HSE06 hybrid DFT predicts that H_i in a-In-Hf-Zn-O (In:Hf:Zn = 3:1:2) (per-site values, averaged) (remark: a learned potential made the glass; not checked against measurements) has a minimum activation energy for a single proton jump to another O, charge state +1 of 0.67 eV.

HSE06 hybrid DFT predicts that the F_O defect in a-In-Zn-O (In/Zn = 1/2) (mean over 3 sites with 2 In + 1 Zn around the defect's anion) (remark: a learned potential made the glass; not checked against measurements; a lower hop is often missed; one hop doesn't show how mobile it is) has a lowest barrier to a single site-to-site hop of F, q = +1 of 1.43 eV.